Simulation summary

formula  system  functional  remark  result
gas-phase abstraction Mo(PhMe)2 + H → Mo(cyclo[C(CH2)CHCHCHCHCH])(PhMe) + H2  -  PW6B95-D3(BJ)//ωB97X-D3(BJ)  the same calculation in ωB97M-V missed its lab check on transition metals' reaction enthalpies  reaction enthalpy at 298 K -59.9 kJ/mol
chd* → cyclo[CH2CHCHCHCHCH]* + H* on Rh(111) at a PF3 precoverage of 3.0 nm⁻²  1.01 nm² cell, chd: 1,3-cyclohexadiene  harmonic transition-state theory on RPBE//rev-vdW-DF2  the saddle is mainly another motion than the bond's breaking; may be too fast, as any rise to the separated fragments isn't counted  log10 of the forward rate constant in s⁻¹ (200 °C) 8.9; log10 of the forward rate constant in s⁻¹ (300 °C) 9.7; log10 of the forward rate constant in s⁻¹ (400 °C) 10.3